First-principles data

gaseous FeCl2(CO)3, name: tricarbonyldichloroiron | ωB97X-D3(BJ) (remark: a ground state's spin is unsure) | largest C-Fe-Cl angle 103 degrees | Cl-Fe-Cl angle 154 degrees